We ran DLPNO-CCSD(T)/CBS//B3LYP-D4 plus ωB97M-V/SMD solvation on the Si-Si bond-breaking attack of OH⁻(aq) on the SiH(SiH₃)F-SiH₃ cluster model of silicon (3 further explicit waters, etchant at 1 mol/L, associative path) (remark: this method missed its lab check) and found that its log10 of the Eyring rate constant per bond (s⁻¹) at 25 °C and 1 M etchant is 5.9.
When the cleavage of the Si–H bond in the SiH(SiH₃)₂–H cluster model of silicon by F⁻ in aqueous solution (no further explicit waters, etchant at 1 mol/L, associative path) is calculated with r2SCAN-D4/SMD//B3LYP-D4 (remark: this method missed its lab check; the change with temperature is unreliable; rough, as its top isn't a saddle; with so few waters the barrier may be far off), the log10 of the Eyring rate constant per bond (s⁻¹) at 80 °C and 1 M etchant is -0.7.
When Si–Ge scission in SiGe by F⁻(aq) with NH₄⁺(aq) (cluster model: SiH(GeH₃)(OH)-GeH₃) (3 further explicit waters, etchant at 1 mol/L, its parts already together, associative path) is calculated with PBE0-D3(BJ)/SMD//B3LYP-D4 (remark: this method missed its lab check; the change with temperature is unreliable; ωB97M-V's barriers for Ge and SiGe are far above those from measured etch rates), the base-10 logarithm of the per-bond Eyring rate in s⁻¹ at 80 °C and a pre-associated etchant concentration of 1 mol L⁻¹ is 3.8.
When Si–Ge bond cleavage in Si(GeH₃)(SiH₃)(OH)-GeH₃ (a cluster model of SiGe) by F⁻ in aqueous solution (3 further explicit waters, etchant at 1 mol/L, associative path) is calculated with ωB97M-V/C-PCM//B3LYP-D4 (remark: this method missed its lab check; the change with temperature is unreliable; ωB97M-V's barriers for Ge and SiGe are far above those from measured etch rates), the log10 of the Eyring rate constant per bond (s⁻¹) at 80 °C and 1 M etchant is 6.2.
We ran LC-ωPBE-D3(BJ)/SMD//B3LYP-D4 on the aqueous hydrolysis of the Si–N bond in the silicon nitride cluster model SiF₃–N(SiH₃)₂, assisted by acetic acid (3 further explicit waters, etchant at 1 mol/L, associative path) (remark: this method missed its lab check; the change with temperature is unreliable; ωB97M-V's Si-N barriers are far below those from measured etch rates) and found that its log10 of the Eyring rate constant per bond (s⁻¹) at 80 °C and 1 M etchant is 5.4.
When hydrolysis of the Si–N bond in the silicon nitride cluster model Si(NH₂)₃-NH₂ by water in aqueous solution (1 further explicit water, in pure water, associative path) is calculated with LC-ωPBE-D3(BJ)/SMD//B3LYP-D4 (remark: this method missed its lab check; the change with temperature is unreliable; ωB97M-V's Si-N barriers are far below those from measured etch rates), the log10 of the reaction rate per bond in 1/s from the Eyring equation for pure water at 80 °C is -1.2 and the log10 of the reaction rate per bond in 1/s from the Eyring equation for pure water at 160 °C is 0.0.
When the aqueous cleavage of the Si-O bond of Si(OH)2-O in the ring Si(OH)2O(SiH2O)4 (a cluster model of SiO2) by OH⁻ with N(CH3)4⁺ (3 further explicit waters, etchant at 1 mol/L, its parts already together, associative path) is calculated with r2SCAN-D4/SMD//B3LYP-D4 (remark: this method missed its lab check; the change with temperature is unreliable), the base-10 logarithm of the per-bond Eyring rate in s⁻¹ at 80 °C and a pre-associated etchant concentration of 1 mol L⁻¹ is 3.2.
When neutral In–P bond hydrolysis in In(OH)₂(H₂O)–PH₂ (InP cluster model) in water (3 further explicit waters, in pure water, hydrolysis) is calculated with DLPNO-CCSD(T)/CBS//B3LYP-D4 plus ωB97M-V/SMD solvation (remark: this method missed its lab check; the metal has fewer neighbors than in many solids, so may react far more easily than its film; the metal may hold too few waters; ωB97M-V's barriers on metals are below measured ones), the log10 of the reaction rate per bond in 1/s from the Eyring equation for pure water at 25 °C is -3.7.
We ran ωB97M-V/C-PCM//B3LYP-D4 on the aqueous cleavage of the In-O bond of [In(OH)3-OSi(OH)3]⁻ (a cluster model of a silicate of In) by H2O2 (keeping its O-O bond) (3 further explicit waters, etchant at 1 mol/L, a path on which the metal first binds the new group) (remark: this method missed its lab check; the change with temperature is unreliable; the metal has fewer neighbors than in many solids, so may react far more easily than its film; the metal may hold too few waters; ωB97M-V's barriers on metals are below measured ones; forms with a further bridge, which can be much lower, were left out) and found that its log10 of the Eyring rate constant per bond (s⁻¹) at 80 °C and 1 M etchant is 6.0.
When the aqueous oxidation of the Si-Si bond of Si(SiH3)F2-SiH3 (a cluster model of silicon) by H2O2 (no further explicit waters, etchant at 1 mol/L, one-step oxidation) is calculated with DLPNO-CCSD(T)/CBS//B3LYP-D4 plus ωB97M-V/SMD solvation (remark: this method missed its lab check; the change with temperature is unreliable; a closed shell was kept, though an open one is lower), the log10 of the Eyring rate constant per bond (s⁻¹) at 80 °C and 1 M etchant is -5.4.
We ran r2SCAN-D4/SMD//B3LYP-D4 on Sn-O bond breaking by HF(aq) plus H₃O⁺(aq) in SnO₂ modeled as a SnF₃-OSn(OH)₃ cluster (3 further explicit waters, etchant at 1 mol/L, its parts already together, a path on which the metal first binds the new group) (remark: this method missed its lab check; the change with temperature is unreliable; the metal has fewer neighbors than in many solids, so may react far more easily than its film; the metal may hold too few waters; ωB97M-V's barriers on metals are below measured ones; forms with a further bridge, which can be much lower, were left out) and found that its base-10 logarithm of the per-bond Eyring rate in s⁻¹ at 80 °C and a pre-associated etchant concentration of 1 mol L⁻¹ is 3.8.
When aqueous-phase scission of the scandium–nitrogen bond in Sc(OH)₂(H₂O)-NHSc(OH)₂(H₂O) (a molecular model for ScN) by H₃PO₄ (3 further explicit waters, etchant at 1 mol/L, a path on which the metal first binds the new group) is calculated with LC-ωPBE-D3(BJ)/SMD//B3LYP-D4 (remark: this method missed its lab check; the change with temperature is unreliable; the metal has fewer neighbors than in many solids, so may react far more easily than its film; the metal may hold too few waters; ωB97M-V's barriers on metals are below measured ones; forms with a further bridge, which can be much lower, were left out), the log10 of the Eyring rate constant per bond (s⁻¹) at 80 °C and 1 M etchant is 2.9 and the log10 of the Eyring rate constant per bond (s⁻¹) at 160 °C and 1 M etchant is 4.8.
When the aqueous cleavage of the Si-Si bond of SiH(SiH3)F-SiH3 (a cluster model of silicon) by NH2O⁻ (3 further explicit waters, etchant at 1 mol/L, associative path) is calculated with r2SCAN-D4/SMD//B3LYP-D4 (remark: this method missed its lab check; the change with temperature is unreliable), the log10 of the Eyring rate constant per bond (s⁻¹) at 80 °C and 1 M etchant is 4.3.
We ran ωB97M-V/C-PCM//B3LYP-D4 on Si–C bond cleavage by HF in the low-k organosilicate cluster model Si(CH₃)(OH)₂-CH₃ in aqueous solution (3 further explicit waters, etchant at 1 mol/L, dissociative path) (remark: this method missed its lab check; the change with temperature is unreliable) and found that its log10 of the Eyring rate constant per bond (s⁻¹) at 80 °C and 1 M etchant is -13.6.
When the Si-Si bond-breaking attack of HF₂⁻(aq) on the Si(OH)₃-SiH₂SiH₃ cluster model of silicon (3 further explicit waters, etchant at 1 mol/L, associative path) is calculated with r2SCAN-D4/SMD//B3LYP-D4 (remark: this method missed its lab check; the change with temperature is unreliable), the log10 of the Eyring rate constant per bond (s⁻¹) at 80 °C and 1 M etchant is 4.2.
We ran ωB97M-V/C-PCM//B3LYP-D4 on aqueous-phase scission of the tin–oxygen bond in Sn(OH)F₂-OSn(OH)₃ (a molecular model for SnO₂) by HF (3 further explicit waters, etchant at 1 mol/L, a path on which the metal first binds the new group) (remark: this method missed its lab check; the change with temperature is unreliable; the metal has fewer neighbors than in many solids, so may react far more easily than its film; the metal may hold too few waters; ωB97M-V's barriers on metals are below measured ones; forms with a further bridge, which can be much lower, were left out) and found that its log10 of the Eyring rate constant per bond (s⁻¹) at 80 °C and 1 M etchant is 2.7.
We ran ωB97M-V/C-PCM//B3LYP-D4 on the aqueous oxidation of the Si-P bond of SiH2(OH)-PH2 (a cluster model of phosphorus-doped silicon) by H2SO5 (3 further explicit waters, etchant at 1 mol/L, its parts already together, multistep oxidation) (remark: this method missed its lab check; the change with temperature is unreliable; B3LYP-D4 and ωB97M-V disagree, so the saddle may be misplaced) and found that its base-10 logarithm of the per-bond Eyring rate in s⁻¹ at 80 °C and a pre-associated etchant concentration of 1 mol L⁻¹ is -1.6 and its base-10 logarithm of the per-bond Eyring rate in s⁻¹ at 130 °C and a pre-associated etchant concentration of 1 mol L⁻¹ is -0.9.
When Si–Ge bond cleavage in SiH₂F-GeH₃ (a cluster model of SiGe) by F⁻ in aqueous solution (3 further explicit waters, etchant at 1 mol/L, associative path) is calculated with DLPNO-CCSD(T)/CBS//B3LYP-D4 plus ωB97M-V/SMD solvation (remark: this method missed its lab check; the change with temperature is unreliable; ωB97M-V's barriers for Ge and SiGe are far above those from measured etch rates), the log10 of the Eyring rate constant per bond (s⁻¹) at 80 °C and 1 M etchant is 6.3.
We ran r2SCAN-D4/SMD//B3LYP-D4 on acidic W–O hydrolysis (cluster: WO₂(OH)-OWO₂OH, model for: WO₃, etchant: aq. H₃O⁺) (4 further explicit waters, etchant at 1 mol/L, hydrolysis) (remark: this method missed its lab check; the change with temperature is unreliable; the vibrations don't confirm a saddle; the metal has fewer neighbors than in many solids, so may react far more easily than its film; the metal may hold too few waters; ωB97M-V's barriers on metals are below measured ones; forms with a further bridge, which can be much lower, were left out) and found that its log10 of the Eyring rate constant per bond (s⁻¹) at 80 °C and 1 M etchant is 6.4 and its log10 of the Eyring rate constant per bond (s⁻¹) at 160 °C and 1 M etchant is 7.6.
When the aqueous oxidation of the Si-C bond of Si(OSiH3)(OH)2-CH3 (a cluster model of a low-k organosilicate) by HO2⁻ (3 further explicit waters, etchant at 1 mol/L, multistep oxidation) is calculated with PBE0-D3(BJ)/SMD//B3LYP-D4 (remark: this method missed its lab check; the change with temperature is unreliable), the log10 of the Eyring rate constant per bond (s⁻¹) at 80 °C and 1 M etchant is -4.7.
We ran ωB97M-V/C-PCM//B3LYP-D4 on the aqueous-phase Si-H cleavage reaction between HF and the SiH(GeH₃)(OH)-H cluster representing SiGe (3 further explicit waters, etchant at 1 mol/L, associative path) (remark: this method missed its lab check; the change with temperature is unreliable) and found that its log10 of the Eyring rate constant per bond (s⁻¹) at 80 °C and 1 M etchant is 0.6.
When the aqueous cleavage of the Si-Si bond of SiF3-SiH2CH3 (a cluster model of carbon-doped silicon) by F⁻ (3 further explicit waters, etchant at 1 mol/L, associative path) is calculated with ωB97M-V/C-PCM//B3LYP-D4 (remark: this method missed its lab check; the change with temperature is unreliable), the log10 of the Eyring rate constant per bond (s⁻¹) at 80 °C and 1 M etchant is -1.2.
We ran ωB97M-V/C-PCM//B3LYP-D4 on acid-promoted hydrolysis of the Zr–N linkage in ZrF₃-NH₂, a molecular model of surface-oxidised zirconium nitride, by H₃O⁺ in the aqueous phase (3 further explicit waters, etchant at 1 mol/L, hydrolysis) (remark: this method missed its lab check; the change with temperature is unreliable; the metal has fewer neighbors than in many solids, so may react far more easily than its film; the metal may hold too few waters; ωB97M-V's barriers on metals are below measured ones) and found that its log10 of the Eyring rate constant per bond (s⁻¹) at 80 °C and 1 M etchant is 7.3 and its log10 of the Eyring rate constant per bond (s⁻¹) at 160 °C and 1 M etchant is 8.5.
When aqueous-phase scission of the germanium–oxygen bond in GeH₂(SiH₃)-OH (a molecular model for SiGe) by HF (3 further explicit waters, etchant at 1 mol/L, associative path) is calculated with ωB97M-V/C-PCM//B3LYP-D4 (remark: this method missed its lab check; the change with temperature is unreliable), the log10 of the Eyring rate constant per bond (s⁻¹) at 80 °C and 1 M etchant is 1.4.